First-principles data

According to LAK, B27-TiB has a computed energy gap of 0.0 eV. In experiments on it, the band gap is 0 eV (a metal, no gap). According to LAK, Ti6PdSn (Pm-3) has a computed energy gap of 0.0 eV.